Computed values

Calculations on cubic BaSnO3 (space group Pm-3m) with AM05 yield a calculated electronic band gap of 0.67 eV. Experiment gives it a band gap of 3.0 eV (perovskite, approximate).